Calculated properties

According to r2SCAN meta-GGA, diffusion of the pair of substitutional Sb and a vacancy on Si sites along the (101) twin boundary in MnP-type NiSi (remark: not checked against measurements) has a defect formation energy at the boundary minus that of the same defect in bulk NiSi of -0.37 eV.